{"formula": "In2AlTe4", "sg": "I-42m", "xc": "LDA", "density of states within about 0.4 eV of the Fermi energy [states/eV per atom]": 0.287}
{"formula": "Ta2W", "sg": "C2/m", "case": "Mo substituting for W, 1 in 12", "xc": "r²SCAN", "density of states within about 0.4 eV of the Fermi energy [states/eV per atom]": 0.921}
{"formula": "Nb2NiAl3", "sg": "P63/mmc", "case": "neutral Al-on-Nb antisite, 36-atom cell", "xc": "r2SCAN+rVV10", "density of states within about 0.4 eV of the Fermi energy [states/eV per atom]": 0.481}
{"formula": "Pd5Cu3", "sg": "Cmmm", "case": "neutral Pd monovacancy (site 3 of 3), 32-atom cell", "xc": "LDA", "density of states within about 0.4 eV of the Fermi energy [states/eV per atom]": 0.943}